DFT results

| Formula | Space group | Functional | Net moment [μB/atom] |
|---|---|---|---|
| PtHf12Sn3O32 | C2 | r²SCAN | 0.0 |